Computed values

With r²SCAN, we obtain for SnVNb6 [Cmmm] a resistivity–mean free path product along the worst axis of 19.5 ×10⁻¹⁶ Ω m². Calculations on Zr4C2BiP [P-6m2] with r²SCAN yield a reflectivity (450 nm) of 39 %, a reflectivity (550 nm) of 54 %, a reflectivity (633 nm) of 56 % and a reflectivity (650 nm) of 56 %. Calculations on Al3PtPd3Si [R3] with r²SCAN yield an interband imaginary permittivity ε″ at 3 eV of 16 and an interband imaginary permittivity ε″ at 5 eV of 6.7. With r²SCAN, we obtain for AuCoSe4 [P2/m] an interband threshold energy Eib of 0.77 eV, a percentage of solar radiation absorbed by an opaque slab of 52 %, a visible light transmission (VLT) through a 10 nm film of 24 %, a width of the hyperbolic frequency range of 0.00 eV and a mean imaginary dielectric constant ε₂ due to interband transitions at wavelengths of 800 to 2500 nm of 9.7. Calculations on Sr6Ag5 [Immm] with r²SCAN yield a heat of formation of -0.20 eV/atom. Calculations on Pd3Ca2Ge [R-3m] with r²SCAN yield an average QTAIM atomic volume of Ca of 13.5 Å³, an average QTAIM atomic volume of Pd of 21.9 Å³ and an average QTAIM atomic volume of Ge of 19.5 Å³. With r²SCAN, we obtain for Rb2AsOF5 [I4mm] an energy above the ground-state hull of 0.0 meV/atom, an atomisation energy per atom of 3.84 eV/atom and a volumetric mass density of 3.78 g/cm3. With r²SCAN, we obtain for LaRhPdIn [P-3m1] a resistivity–mean free path product along the worst axis of 22.3 ×10⁻¹⁶ Ω m². With r²SCAN, we obtain for Al2Ag5F12 [C2/m] a bulk modulus of 61 GPa. With r²SCAN, we obtain for SnIr2Mg4Ge [P-6m2] (remark: metallic, and in good metals electrons carry most of the heat) a bulk/shear modulus ratio of 1.95, a compressional wave velocity of 4.85 km/s, a shear sound velocity of 2.68 km/s, an average speed of sound of 2.98 km/s, a θD of 337 K and a κL,min of 0.82 W m⁻¹ K⁻¹. Calculations on the 119Sn Mössbauer spectrum of CsRbMgSn [Amm2] with r²SCAN yield an average isomer shift relative to CaSnO3 or SnO2 of 2.08 mm/s. With r²SCAN, we obtain for InPdRuZr [F-43m] a DOS(EF) of 0.73 per eV per atom. With r²SCAN, we obtain for Ga2Cu3Sr [P6/mmm] an average QTAIM charge of Sr of 1.33 e, an average QTAIM charge of Cu of -0.38 e and an average QTAIM charge of Ga of -0.09 e. Calculations on SnLa2Cl2 [P-3m1] with r²SCAN+rVV10 shifted to the HSE06 gap yield a refractive index extrapolated to infinite wavelength of 3.34, an ε∞ of 11.2, a 589 nm refractive index of 3.11, a long-wavelength birefringence of 0.428, a birefringence at 589 nm of 2.303 and a direct absorption onset at α = 1 μm⁻¹ of 1.06 eV. With r²SCAN, we obtain for RuYSb [Pnma] a resistivity–mean free path product along the worst axis of 53.3 ×10⁻¹⁶ Ω m². With r²SCAN+rVV10, we obtain for the 121Sb Mössbauer spectrum of TlSb(CO3)2 [C2/c] an isomer shift at Sb nuclei (InSb standard) of -7.03 mm/s, a quadrupole coupling eQV_zz at the Sb site of 13.24 mm/s, an EFG Vzz (Sb) of -30.2 ×10²¹ V/m² and a (Vxx − Vyy)/Vzz at the Sb site of 0.48.